With DFT-PBE, we obtain for the Li2TaNbO6 (11-20) surface (space group R-3) (5.2 Å thin film) (remark: doubtful: the cells may differ in a second way, such as a distortion that only some of them made, so their differences needn't come from the stated change) a valence band maximum below the vacuum level of 6.66 eV. Calculations on a film with its surfaces parallel to the (010) planes of KO3Cl (thickness t ≈ 8 Å) with DFT-PBEsol yield a valence band maximum below the vacuum level of 6.64 eV. Calculations on the BiSeI (010) surface (space group Pnma) (6.3 Å thin film) with DFT (LDA) yield a valence band maximum below the vacuum level of 5.59 eV. When BiSeI (Pnma) is measured, the ionisation energy is 6.3 eV (approximate, BiOI contamination on sample surface). Calculations on the Sn2SiGe3 (11-20) surface (space group P3m1) (H-terminated 8.4 Å slab) with PBE+D3 yield a valence band maximum below the vacuum level of 4.24 eV. Calculations on the (110) surface of SnSiO4 (space group C2221) (5.1 Å film) with RPBE yield a valence band maximum below the vacuum level of 8.09 eV. With DFT (LDA), we obtain for an isolated sheet of MoSTe (space group R3m) (2 ML) (remark: doubtful) a valence band maximum below the vacuum level of 6.08 eV. With PBE+D3(BJ), we obtain for an isolated sheet of BiSbSeTe2 (space group R3m) (thickness 1 layer) (remark: doubtful) a valence band maximum below the vacuum level of 4.96 eV. With HSE06@PBE, we obtain for the (11-20) surface of wurtzite GaSb (space group P63mc) (6.5 Å film) a valence band maximum below the vacuum level of 5.21 eV. As measured, GaSb (F-43m) has an ionisation energy of 4.76 eV. Calculations on the (010) surface of LaTaO4 (space group P2/c) (11.3 Å film) with DFT-PBEsol yield a valence band maximum below the vacuum level of 6.83 eV. With DFT-PBEsol, we obtain for the TiO2 (10-11) surface (space group P6222) (3.9 Å thin film) a valence band maximum below the vacuum level of 7.48 eV. Measurements on TiO2 (phase not stated) find an ionisation energy of 7.3 eV. With DFT-PBE, we obtain for the GaInO3 (0001) surface (space group R-3) (4.7 Å thin film) a valence band maximum below the vacuum level of 5.33 eV. Calculations on the A-type Gd2O3 (0001) surface (17.9 Å thin film) with DFT-PBE yield a valence band maximum below the vacuum level of 5.87 eV.